A Zn atom (bonded to 4 O; 3.17 Å from the defect) (the lower in coupling of 2 such) at an O vacancy holding two H (charge +2; as one H on metal and a hydroxyl; the missing O was bonded to 3 In and 1 Zn; nearest metals Zn at 1.9 Å, In at 2.2 Å, In at 2.2 Å, In at 2.7 Å and Zn at 3.3 Å) in In-Zn-O in the amorphous phase (In:Zn at. ratio 1:1) was studied in DFT (r2SCAN) (remark: such values missed their lab check; a learned potential made the glass; the structure isn't a minimum in HSE06), where its ⁶⁷Zn quadrupole coupling constant (C_Q) equals -18.4 MHz and its quadrupole asymmetry parameter η equals 0.27. Within DFT (r2SCAN), a self-supporting film (orientation (110), thickness 1.82 nm) of AlNi (space group Pm$\bar{3}$m) (9 atomic layers, with 8.6 H atoms/nm² adsorbed in an ordered layer on the top face) is found to have a density of states at the Fermi energy per conductor atom of 0.402 states/(eV atom). Within HSE06-D3(BJ)//r²SCAN+rVV10, the reaction Mg(C5H5)2(g) → MgC5H5* + C5H5* (dissociative adsorption; MgC5H5 goes to the Ga atom and C5H5 to the P atom) at two top atoms that surface each other across a trough (bare Ga and bare P) on GaP(110) surface without adsorbates (1.25 nm² cell) (remark: r2SCAN+rVV10 missed its lab check on barriers; the saddle covers only part of the step) is found to have an activation energy from the adsorbed state of 0.94 eV, a ΔE$_{TS}$ with reactants at infinite separation as reference of -0.39 eV, a reverse barrier (from the adsorbed state) of 0.35 eV and an overall reaction barrier, maximum energy rise from any state to a subsequent state of 0.94 eV. Within r²SCAN+rVV10, hydroxyl-terminated anatase TiO$_{2}$(001) (4.7 μ1-OH nm⁻²) after HF adsorption at 4.7 nm⁻² (1.28 nm² cell) (remark: a rebuilt layer, which a real surface needn't reach; from a provisional projection) is found to have a mean ICOHP for H-O pairs where the added H binds to 1 O of -9.11 eV and a mean H-O bond order (ICOBI) for added H bonded to 1 O of 0.74. a pair of neutral Ga and Mo atoms in vacuum (lowest electronic state found, relative to the separate atoms) was studied in scalar-relativistic Hartree-Fock (remark: not checked against measurements), where its energy relative to the separated atoms at R = 0.7 Å equals 603.8 eV, its energy relative to the separated atoms at R = 0.8 Å equals 360.6 eV, its energy relative to the separated atoms at R = 0.9 Å equals 227.6 eV, its energy relative to the separated atoms at R = 1 Å equals 147.9 eV, its energy relative to the separated atoms at R = 1.1 Å equals 97.60 eV and its energy relative to the separated atoms at R = 1.2 Å equals 65.21 eV. Within RPBE-D3//r²SCAN+rVV10, Si(nPr)Cl3 adsorbed on amorphous HfO2 with 6.7 OH per nm² (coverage 0.84 per nm², reacted: split into SiC3H7Cl2 (on O) and Cl (on Hf), 1 Si-Cl bond opened) (remark: not checked against measurements; one small patch, and a learned potential made the glass; other products may be lower) is found to have a reactive adsorption energy from the gas (negative if exothermic) of -1.69 eV. Within PBEsol on r²SCAN geometries, the model's 47 O atoms bonded to four Hf in the monoclinic HfO2(010) in a stack of monoclinic HfO2(010) between W(110) electrodes (remark: atoms' shifts narrowly missed their lab check; one small model of the interface; the shift's zero is unsure by a few tenths of an eV) is found to have an average initial-state O 1s core-level shift relative to the mean binding energy 3–5.5 Å from the metal in monoclinic HfO$_{2}$(010) of 0.22 eV, a lowest initial-state O 1s XPS chemical shift, referenced to the average peak position in monoclinic HfO$_{2}$(010) between 3 and 5.5 Å from the metal of -0.17 eV and a maximum initial-state contribution to the O 1s chemical shift with respect to the average over monoclinic HfO$_{2}$(010) sites 3 to 5.5 Å from the metal of 0.65 eV. hydroxylated MgO(111), with 13.1 bridging OH per nm², after adsorbing 8.7 HF per nm² (0.92 nm² cell) was studied in r²SCAN+rVV10 (remark: a rebuilt layer, which a real surface needn't reach), where its valence-band maximum (VBM) of the upper half-slab on the absolute vacuum scale equals -7.16 eV. single Cu atom on freestanding monolayer 1H-WSe$_{2}$ with one W and its six coordinating Se atoms removed was studied in r²SCAN+rVV10 (remark: not checked against measurements; the empty opening is metastable; the atom falls into the opening, which then holds it; a hop in from further out wasn't calculated; leaving the opening costs more), where its penetration barrier through the sheet from the landing site equals 0.00 eV. Within DFT (r2SCAN), a trivalent carbon defect bonded to three silicon atoms near the interface of SiO$_{2}$ on the polar faces of 4H-SiC (0.8 Å into the 4H-SiC from interface 2, the C face, (000-1), of 4H-SiC against SiO2, total charge 0, reaction: C-H + H′2 → C-H′ + HH′) (remark: one path at one site in one model; only H's modes are counted; the same calculation in HSE06 missed its lab check) is found to have a ΔZPE of the forward barrier for H of -0.030 eV, a ZPE(TS) − ZPE(initial state), D isotope of -0.021 eV, a zero-point energy correction to the reverse barrier for hydrogen of -0.028 eV, a ΔZPE of the reverse barrier with deuterium of -0.020 eV, a ZPE correction to ΔE$_{rxn}$ with ordinary hydrogen (protium) of -0.003 eV and a zero-point energy correction to the reaction energy, with deuterium of -0.002 eV. Within LDA on rescaled PBEsol geometries, the B step (close-packed, with a triangular microfacet) on the (111) surface of Al (space group Fm-3m) (unreconstructed, one layer high) (remark: the same calculation in r2SCAN+rVV10 missed its lab check) is found to have a step formation energy β per unit length extrapolated to infinite terrace width from 5.7–15.6 Å wide terraces of 93.1 meV/Å. Fe on W's site beside an adatom of H in free-standing monolayer 2H-WSe2 was studied in r²SCAN+rVV10 with spin–orbit coupling (remark: the same atoms are lower as another defect; such values missed their lab check), where its donor level (+1/0) above E$_{v}$ equals 0.02 eV, its donor ionization energy (+1/0) equals 1.39 eV, its absolute (+1/0) transition level (vacuum level = 0) equals -5.07 eV, its acceptor ionization energy (0/-1) equals 0.87 eV, its acceptor level (0/-1) below E$_{c}$ equals 0.54 eV and its absolute (0/-1) transition level (vacuum level = 0) equals -4.22 eV. A H atom occupying an O lattice site in α-Al$_{2}$O$_{3}$ (charge +1, no free-carrier scattering, 1e20 defects/cm³) was studied in PBEsol (partly with r²SCAN force constants) + T-matrix and Boltzmann transport (remark: the same calculation in r2SCAN missed its lab check on dopants that give free carriers; the defect's scattering is probably a little low), where its κ$_{L}$ (⊥ c, 300 K) equals 33.1 W/mK and its lattice thermal conductivity along the c axis at 300 K equals 33.8 W/mK. face-centred cubic copper (100) with 7.8 × 10¹⁸ fluorine atoms per m², deposited randomly and annealed (mean of 2 samples, 102 Å² surface cell) was studied in PBEsol + Boltzmann transport (remark: the same calculation in r2SCAN missed its lab check), where its 1 - p (0 for a specular surface) equals 0.366 and its slope of film resistivity versus inverse thickness per surface, thick-film limit equals 4.20 μΩ cm nm. Within transition-state theory on rev-vdW-DF2//r²SCAN+rVV10, the reaction O-Si(nPr)Cl2* + H → O-Si(nPr)Cl* + HCl (ligand's removal by a hydrogen atom; following O-H* + Si(nPr)Cl3 → O-Si(nPr)Cl2* + HCl; the grafted Si is bonded to one O of the surface) on SiO$_{2}$(101) surface (α-cristobalite) bearing 4.9 OH/nm² as single silanols (1.63 nm² cell) (remark: not checked against measurements) is found to have a log10 r (r in s⁻¹ per free site), from the gas phase at 1 Torr and 100 °C of -0.7, a log10 r (r in s⁻¹ per free site), from the gas phase at 1 Torr and 200 °C of 0.6, a log10 r (r in s⁻¹ per free site), from the gas phase at 1 Torr and 300 °C of 1.5 and a log10 r (r in s⁻¹ per free site), from the gas phase at 1 Torr and 400 °C of 2.1. An O atom (bonded to 1 In and 2 Zn at 1.89 to 2.10 Å) in a-InGaZnO (In:Ga:Zn = 1:3:6) (defect-free, quenched sample 3) was studied in DFT (r2SCAN) (remark: such values missed their lab check; a learned potential made the glass), where its ¹⁷O QCC (C_Q) equals 2.45 MHz and its quadrupole asymmetry parameter η equals 0.56.